Calculated properties

Fe2Cr3O12 in P2_1/c, no. 14 by r2SCAN+U+rVV10 -> bulk modulus 32 GPa
KBa7Sc4Nb4O24 in P-43m, neutral O vacancy, O-rich by DFT (r2SCAN) -> formation energy 0.25 eV
Pb3Hf2O10 in P2_1/c, no. 14 by DFT (r2SCAN) -> formation energy -2.06 eV per atom
half-Heusler VNiSb by DFT (r2SCAN) -> formation energy -0.22 eV per atom
RaHfN2 in Pna21 by the RPA on two polymorphs (on r2SCAN's orbitals) -> energy above the other structure by the RPA 55 meV per atom
Th3HfO8 in Pm-3m, no. 221 by r2SCAN+rVV10 -> shear modulus 90 GPa, Young's modulus 238 GPa
NaSc6HfTa2C6Cl6 in C2/m, no. 12 by DFT (r2SCAN) -> magnetic moment 0.00 μB per atom
Pb4O3I2 in Pbam, no. 55 by r2SCAN+rVV10 -> bulk modulus 18 GPa
Ni2O3 (01-12) surface in R-3c, no. 167 by RPBE -> adsorption energy of H by RPBE -1.08 eV, adsorption energy of Cl by RPBE 0.49 eV, adsorption energy of H less that of Cl by RPBE -1.57 eV
GaNb7O12 in P-1, no. 2 by DFT (r2SCAN) -> volume 13.3 Å³ per atom
Zn2(N3)N in Pna2_1, no. 33 by DD-RSH-CAM with spin-orbit coupling -> calculated excess of the least direct gap over the band gap by DD-RSH-CAM 0.14 eV
MgMn4Ta4Nb4O24 in P1 by hybrid DFT (HSE06) -> calculated band gap 1.64 eV